formula & space group & system & method & remark & result \\
\hline
alpha-GaN & - & F–vacancy complex (F$_{N}$–Va$_{Ga}$), lowest formation energy configuration for each q & HSE & the spin is unsure; not checked against measurements & relaxation volume (charge state +1, electron reservoir at the VBM) 5.9 Å3; Ω$_{rel}$ for q = +1 with E$_{F}$ at the conduction-band minimum 12.0 Å3; slope of defect formation energy vs. (001) biaxial tensile strain, charge state +1, Fermi level at VBM -148 meV/%; lowest slope of formation energy vs. tensile strain among defect orientations, uniaxial stress along [100], charge +1, Fermi level at the valence band maximum -58 meV/%; upper limit over orientations of the formation energy vs. tensile strain slope, uniaxial stress along [100], charge +1, Fermi energy at the valence band edge -34 meV/% \\
monoclinic HfO$_{2}$ & P2$_{1}$/c & S–Ta complex (S$_{O}$–Ta$_{Hf}$), lowest formation energy configuration for each q & DD-r²SCAN & not checked against measurements & relaxation volume (charge state -1, electron reservoir at the VBM) 4.9 Å3; Ω$_{rel}$ for q = -1 with E$_{F}$ at the conduction-band minimum 3.7 Å3 \\
3C-SiC & - & Zr interstitial (Zr$_{i}$), most stable configuration on the diffusion path & GGA-PBEsol & a rival form or path lies close; not checked against measurements & relaxation volume (charge state +2, electron reservoir at the VBM) 18.6 Å3; Ω$_{rel}$ for q = +2 with E$_{F}$ at the conduction-band minimum 17.3 Å3 \\
c-In$_{2}$O$_{3}$ & - & N–Zr complex (N$_{O}$–Zr$_{In}$), lowest formation energy configuration for each q & r²SCAN & the pair may not be bound; not checked against measurements & relaxation volume (charge state +2, electron reservoir at the VBM) 4.7 Å3; Ω$_{rel}$ for q = +2 with E$_{F}$ at the conduction-band minimum 15.5 Å3; (dE_f/dε_∥)_min over orientations, (001) biaxial strain, tension positive, q = +2, E$_{F}$ = E$_{VBM}$ -110 meV/%; max. slope of formation energy vs. (001) biaxial tensile strain across orientational variants of the defect, q = +2, E$_{F}$ = VBM 31 meV/%; lowest slope of formation energy vs. tensile strain among defect orientations, uniaxial stress along [110], charge +2, Fermi level at the valence band maximum -47 meV/%; upper limit over orientations of the formation energy vs. tensile strain slope, uniaxial stress along [110], charge +2, Fermi energy at the valence band edge 33 meV/% \\
Si2N2O & Cmc21 & Al on Si's site next to Al on Si's site, in its lowest form at each charge & DD-r²SCAN & not checked against measurements & relaxation volume (charge state +1, electron reservoir at the VBM) 10.8 Å3; Ω$_{rel}$ for q = +1 with E$_{F}$ at the conduction-band minimum 20.9 Å3 \\
TiSi$_{2}$ (titanium silicide) & Fddd & Ar trapped at a vacancy of Ti, Ar coordinated by 4 Ti and 10 Si, one Si displaced from its lattice site onto the Ti sublattice & r²SCAN & rough, from a coarse k-mesh & defect relaxation volume 13.7 Å3 \\
C-type Y$_{2}$O$_{3}$ & - & Hf–vacancy complex (Hf$_{Y}$–Va$_{Y}$), most stable configuration on the diffusion path & GGA-PBEsol & a rival form or path lies close; not checked against measurements & relaxation volume (charge state -2, electron reservoir at the VBM) 2.3 Å3; Ω$_{rel}$ for q = -2 with E$_{F}$ at the conduction-band minimum -5.9 Å3 \\
C & Fd-3m & Ge on C's site next to Mg on C's site, in its lowest form at each charge & r²SCAN & - & relaxation volume (charge state +1, electron reservoir at the VBM) 18.0 Å3; Ω$_{rel}$ for q = +1 with E$_{F}$ at the conduction-band minimum 18.8 Å3; (dE_f/dε_∥)_min over orientations, (001) biaxial strain, tension positive, q = +1, E$_{F}$ = E$_{VBM}$ -953 meV/%; max. slope of formation energy vs. (001) biaxial tensile strain across orientational variants of the defect, q = +1, E$_{F}$ = VBM -879 meV/%; lowest slope of formation energy vs. tensile strain among defect orientations, uniaxial stress along [110], charge +1, Fermi level at the valence band maximum -634 meV/%; upper limit over orientations of the formation energy vs. tensile strain slope, uniaxial stress along [110], charge +1, Fermi energy at the valence band edge -276 meV/% \\
rutile SnO$_{2}$ & - & S–vacancy complex (S$_{O}$–Va$_{O}$), most stable configuration on the diffusion path & HSE & a rival form or path lies close; not checked against measurements & relaxation volume (charge state +2, electron reservoir at the VBM) 12.0 Å3; Ω$_{rel}$ for q = +2 with E$_{F}$ at the conduction-band minimum 29.6 Å3 \\
α-quartz GeO$_{2}$ & P3$_{1}$21 & Al–Y complex (Al$_{Ge}$–Y$_{Ge}$), lowest formation energy configuration for each q & HSEsol & not checked against measurements & relaxation volume (charge state -1, electron reservoir at the VBM) 23.7 Å3; Ω$_{rel}$ for q = -1 with E$_{F}$ at the conduction-band minimum 16.5 Å3 \\
fluorite CaF$_{2}$ & - & Mg–vacancy complex (Mg$_{Ca}$–Va$_{Ca}$), most stable configuration on the diffusion path & GGA-PBEsol & not checked against measurements & relaxation volume (charge state -2, electron reservoir at the VBM) 9.4 Å3; Ω$_{rel}$ for q = -2 with E$_{F}$ at the conduction-band minimum -12.3 Å3 \\
zinc-blende CdTe & - & vacant Te site (Va$_{Te}$), lowest formation energy configuration for each q & DD-r²SCAN & not checked against measurements & relaxation volume in charge state 0 -23.7 Å3; min. slope of formation energy vs. (001) biaxial tensile strain across orientational variants of the defect, charge 0 25 meV/%; maximum dE_f/dε over defect orientations for biaxial tensile strain in the (001) plane, charge state 0 72 meV/%; lowest slope of formation energy vs. tensile strain among defect orientations, uniaxial stress along [110], charge 0 6 meV/%; strain derivative of the defect formation energy for uniaxial stress along [110] (tensile strain positive), charge state 0, maximum over defect orientations 66 meV/% \\